DFT results

Q: What does rev-vdW-DF2 give for SiH3Cl adsorbed on Ni/Si-terminated NiSi(111) precovered with 2.6 Si per nm² (1.16 nm² cell)?
A: The net Bader charge on the adsorbate is -0.04 e, the work function change on adsorption is -0.14 eV and the highest harmonic wavenumber of the adsorbate is 2190 cm-1.

Task: estimate the rev-vdW-DF2 result for Co(C2H5)Cl on Co(0001).
Answer: net Bader charge on the adsorbate -0.39 e, work function change on adsorption (one adsorbate per 0.85 nm²) -0.54 eV and highest harmonic wavenumber of the adsorbate 2979 cm-1

Task: estimate the r2SCAN+rVV10 result for InMe3 adsorbed on Si0.5Ge0.5(100), with OH on each dimer's Si and H on its Ge, on alternate sides of the row (coverage 0.82 per nm², intact) (remark: one random arrangement of the alloy; at best metastable, as a reacted form is lower in r2SCAN+rVV10).
Answer: net Bader charge on the adsorbate 0.00 e and vacuum level shift on adsorption 0.26 eV

Q: What does r2SCAN+rVV10 give for bis(hexafluoroacetylacetonato)copper adsorbed on α-cristobalite SiO2(101) with 4.9 single silanols per nm² (coverage 0.61 per nm², intact)?
A: The net Bader charge on the adsorbate is -0.06 e, the vacuum level shift on adsorption is 0.04 eV and the magnitude of the adsorbate's Hirshfeld spin moment is 0.99 μB.

Q: What does rev-vdW-DF2 give for CH3C(CH)O* on Si-terminated NiSi2(111)?
A: The net Bader charge on the adsorbate is -1.45 e, the work function change on adsorption (one adsorbate per 1.15 nm²) is -0.33 eV and the highest harmonic wavenumber of the adsorbate is 3053 cm-1.

Q: What does rev-vdW-DF2 give for HF on Ru(0001) with 9.8 preadsorbed O atoms per nm² (1.02 nm² cell)?
A: The net Bader charge on the adsorbate is 0.01 e, the work function change on adsorption is -0.16 eV and the highest harmonic wavenumber of the adsorbate is 3172 cm-1.

Q: What does r2SCAN+rVV10 give for MeCHO adsorbed on Si(100)-(2×1), with one H on each dimer atom (coverage 0.85 per nm², intact) (remark: at best metastable, as a reacted form is lower in r2SCAN+rVV10)?
A: The net Bader charge on the adsorbate is -0.03 e and the vacuum level shift on adsorption is -0.71 eV.

Q: What does rev-vdW-DF2 give for surface-bound SiHOH on (10-11)-oriented hexagonal MoSi2 with silicon termination?
A: The net Bader charge on the adsorbate is -0.41 e, the work function change on adsorption (one adsorbate per 1.07 nm²) is -0.39 eV and the highest harmonic wavenumber of the adsorbate is 3512 cm-1.